DFT results

Calculations on YAuAgAl [F-43m, #216] with r²SCAN yield a lattice constant a of 6.785 Å, a density of 8.947 g/cm³, a mean distance to the nearest neighbour of 2.938 Å and a shortest distance between two atoms of 2.938 Å.
With r²SCAN, we obtain for Ca2Mg2CuP3 [P63/mmc, #194] a lattice constant a of 4.141 Å and a lattice constant c of 21.79 Å.
With r²SCAN, we obtain for Mg2TiGa [P4/mmm, #123] a lattice constant a of 4.058 Å and a lattice constant c of 4.320 Å.
Calculations on AgAl3As2Te2 [P-4m2, #115] with HSE06 yield a lattice constant a of 4.139 Å, a lattice constant c of 12.44 Å, a density of 4.626 g/cm³, a mean distance to the nearest neighbour of 2.556 Å and a mean distance from As to its 4 nearest neighbours of 2.488 Å.